Simulation summary

formula	symmetry	system	method	remark	result
a free-standing (010) film of 4 cation layers cut from polar orthorhombic (Pca21) HfO2	-	polar axis c, with 2 × (O replaced by 2 F) on each face per 26 Å² cell	PBEsol on r2SCAN+rVV10 geometries	not checked against measurements; it may have no barrier to the lower form; only metastable	surface energy (mean of both faces, relative to the crystal and free HF and H2O at 0 K) -0.81 J/m²; ΔE vs. bulk m-phase (P21/c) and free HF and H₂O at 0 K -271.3 meV per cation; reaction energy relative to the bare film per O replaced by 2 F, consuming HF and releasing H₂O (negative if favorable) -2.224 eV; magnitude of the vacuum-level step across the film 2.15 eV
platinum monosilicide (001)	Pnma	outer planes as cut: Si/Si/Pt/Pt at depths of 0.0/1.0/1.7/2.3 Å, axes: 5.7 × 3.6 × 6.0 Å	RPBE//rev-vdW-DF2	not checked against measurements	surface energy (at mid-range chemical potentials) 1.60 J/m²
unsupported 12-cation-layer (001) slab cleaved from ferroelectric o-ZrO₂ (Pca21)	-	polar axis along c, 1×2 supercell, 1 O²⁻ transferred from the negative to the positive surface per 53 Å²	r2SCAN+rVV10	not checked against measurements	surface energy (mean of both faces) 2.13 J/m²; E − E(bulk monoclinic P21/c) 330.0 meV per cation; bulk energy of the parent phase with respect to monoclinic P21/c bulk 34.8 meV per cation; vacuum level difference between the polar faces (positive minus negative) -0.24 eV
a free-standing (010) film of 8 cation layers cut from brookite (Pbca) TiO2	-	indexed on a 9.2 × 5.4 × 5.1 Å cell, bare	one-shot HSE06 on r2SCAN+rVV10 orbitals and geometries	not checked against measurements	surface energy (mean of both faces) 0.91 J/m²
free-standing (110) slab of tetragonal (P42/nmc) Hf₀.₅Zr₀.₅O₂ with 8 cation layers	-	indexed using lattice parameters 3.6, 3.6 and 5.2 Å, alternating planes of hafnium and zirconium, uptake of 2 H₂O per 26 Å² cell on each face	LDA on r2SCAN+rVV10 geometries	the same calculation in r2SCAN+rVV10 missed its lab check; it may have no barrier to the lower form; only metastable	surface energy (mean of both faces, relative to the crystal and free H2O at 0 K) -0.65 J/m²; reaction energy per H₂O taken up by the bare film (negative if exothermic) -2.238 eV
a free-standing (-201) film of 6 cation layers cut from β (C2/m) Ga2O3	-	indexed on a 12.2 × 3.0 × 5.8 Å cell, 2×1 cell, with 1 × (O replaced by 2 F) on each face per 45 Å² cell	PBEsol on r2SCAN+rVV10 geometries	not checked against measurements	surface energy (mean of both faces, relative to the crystal and free HF and H2O at 0 K) 0.35 J/m²; energy relative to the bulk β (C2/m) phase and free HF and H2O at 0 K 82.9 meV per cation; reaction energy relative to the bare film per O replaced by 2 F, consuming HF and releasing H₂O (negative if favorable) -1.565 eV; magnitude of the vacuum-level step across the film 0.00 eV
12-cation-layer α-Al₂O₃(10-10) slab (corundum, R-3c) in vacuum	-	Miller indices referred to a 4.8 × 4.8 × 13.0 Å cell, under +2% biaxial strain, clean surfaces	LDA on r2SCAN+rVV10 geometries	not checked against measurements	surface energy (mean of both faces, relative to the equally strained crystal) 2.47 J/m²; energy relative to the bulk α (corundum, R-3c) phase without strain 446.7 meV per cation; energy of the equally strained crystal that it was cut from relative to the bulk α (corundum, R-3c) phase without strain 35.0 meV per cation; magnitude of the vacuum-level step across the film 0.00 eV
titanium(III) nitride (221)	Fm-3m	unreconstructed, vicinal to N-terminated (111), second most stable step-edge termination (PBEsol, mid-range chemical potentials), lowest-coordinated atom 2-fold N, excess of 0.33 N atoms per period relative to bulk plus terraces	RPBE on rescaled PBEsol geometries	not checked against measurements; a single point with large forces left, so relaxing it would change the energy; may include a rearrangement that the flat terrace's cell can't make	surface energy (chemical potentials midway between the pure elements' limits) 3.94 J/m²
Ni2Si	Pnma	(111) surface, outer planes as cut: Ni/Si/Si/Ni2 at depths of 0.0/0.6/0.8/1.0 Å, axes: 5.0 × 3.7 × 7.0 Å	optB88-vdW//rev-vdW-DF2	not checked against measurements	surface energy (at mid-range chemical potentials) 1.96 J/m²
freestanding rutile-type GeO₂ (P42/mnm) nanosheet with (001) faces and a thickness of 6 cation layers	-	before adsorption	r2SCAN on r2SCAN+rVV10 geometries	not checked against measurements	surface energy (mean of both faces) 2.23 J/m²; ΔE vs. bulk rutile (P42/mnm) 900.1 meV per cation; magnitude of the vacuum-level step across the film 0.00 eV
nickel monosilicide (101)	Pnma	outer planes as cut: Ni/Ni/Ni/Ni at depths of 0.0/0.1/1.4/1.5 Å, axes: 5.2 × 3.4 × 5.6 Å	optB88-vdW//rev-vdW-DF2	not checked against measurements	surface energy (at mid-range chemical potentials) 3.33 J/m²
freestanding (11-20)-oriented film of wurtzite AlN (P63mc, 12 cation layers thick)	-	before adsorption	r2SCAN on r2SCAN+rVV10 geometries	not checked against measurements	surface energy (mean of both faces) 2.54 J/m²; E_rel (ref. bulk WZ, P63mc) 353.0 meV per cation; magnitude of the vacuum-level step across the film 0.00 eV